Computed values

Crystal & Symmetry & Method & DOS effective mass of electrons m$_{de}$ [m₀] & Electron effective mass in the lightest direction [m₀] & Electron effective mass in the heaviest direction [m₀] & Vertical energy gap from the conduction band edge to the next band up [eV] & Hole DOS mass [m₀] & Hole effective mass in the lightest direction [m₀] \\
\hline
hexagonal GaYO$_3$ & No. 185 & DFT (r2SCAN) & 0.41 & 0.39 & 0.46 & 1.18 & 13.09 & 2.30 \\